Task: estimate the GGA-PBEsol result for TiNi2Al3 (P4/mmm).
Answer: electronic DOS in a window of about ±0.4 eV centered on the Fermi energy 0.565 states/eV per atom

Q: What does r²SCAN+rVV10 give for magnesium chromium nickel oxide (Mg$_6$CrNiO$_8$) (P4/mmm)?
A: The electronic DOS in a window of about ±0.4 eV centered on the Fermi energy is 0.102 states/eV per atom, the DOS spin polarization near E$_F$ is -31.55 % and the largest local magnetic moment (spin contribution) is 3.106 μB.

Task: estimate the GGA-PBEsol result for a lead atom occupying a tin lattice site ($\mathrm{Pb_{Sn}}$) in intermetallic YRh$_2$Sn (P4/mmm) (1 in every 8 substituted).
Answer: electronic DOS in a window of about ±0.4 eV centered on the Fermi energy 0.589 states/eV per atom

Q: What does HSE give for a gallium atom occupying a lead lattice site ($\mathrm{Ga_{Pb}}$) (11-fold site) in intermetallic Ba$_3$Pb$_5$ (Cmcm) (1 in every 20 substituted)?
A: The electronic DOS in a window of about ±0.4 eV centered on the Fermi energy is 0.423 states/eV per atom.

Task: estimate the r²SCAN result for a neutral P vacancy in Ru3P2 (P-3m1) (30-atom cell).
Answer: electronic DOS in a window of about ±0.4 eV centered on the Fermi energy 0.605 states/eV per atom

Task: estimate the GGA-PBEsol result for a germanium atom occupying a silicon lattice site ($\mathrm{Ge_{Si}}$) in cobalt aluminum silicide (Co$_2$AlSi$_2$) (P$\bar{3}$m1) (1 in every 18 substituted).
Answer: electronic DOS in a window of about ±0.4 eV centered on the Fermi energy 0.338 states/eV per atom

Task: estimate the r²SCAN result for a neutral indium-on-magnesium antisite defect ($\mathrm{In_{Mg}}$) (site 1 of 2) in intermetallic BaMg$_4$In$_8$ (C2/m) (periodic cell with 26 atoms).
Answer: electronic DOS in a window of about ±0.4 eV centered on the Fermi energy 0.369 states/eV per atom

Q: What does HSE give for a neutral Si vacancy (next to 2 Cu and 1 Si) in Ba3Cu2Si4 (C2/m) (27-atom cell)?
A: The electronic DOS in a window of about ±0.4 eV centered on the Fermi energy is 0.371 states/eV per atom.

Task: estimate the HSE result for a strontium atom occupying a barium lattice site ($\mathrm{Sr_{Ba}}$) in intermetallic BaMgAu (P$\bar{6}$m2) (1 in every 8 substituted).
Answer: electronic DOS in a window of about ±0.4 eV centered on the Fermi energy 0.651 states/eV per atom

Task: estimate the r²SCAN result for a platinum atom occupying a nickel lattice site ($\mathrm{Pt_{Ni}}$) (site 2 of 3) in intermetallic Ni$_8$In$_2$Bi (P4/mmm) (1 in every 32 substituted).
Answer: electronic DOS in a window of about ±0.4 eV centered on the Fermi energy 0.893 states/eV per atom

Q: What does LDA give for a bismuth atom occupying a tantalum lattice site ($\mathrm{Bi_{Ta}}$) in cubic Laves phase Cr$_2$Ta (1 in every 8 substituted)?
A: The electronic DOS in a window of about ±0.4 eV centered on the Fermi energy is 1.028 states/eV per atom.

Q: What does BLYP give for calcium molybdenum selenide (CaMo$_6$Se$_8$) (R$\bar{3}$)?
A: The electronic DOS in a window of about ±0.4 eV centered on the Fermi energy is 0.417 states/eV per atom.